First-principles data

Task: estimate the r²SCAN result for WN (Pnma) (remark: without LO-TO splitting).
Answer: ω<sub>max</sub>(Γ) 639 1/cm

Q: What does r2SCAN+D3(BJ) give for orthorhombic BrCl (Cmcm, No. 63) (-0.5% biaxial strain in the (100) plane) (remark: doubtful: it relaxed to a cell whose proportions differ from the given one's by over 8%; without LO-TO splitting)?
A: The ω<sub>max</sub>(Γ) is 279 1/cm.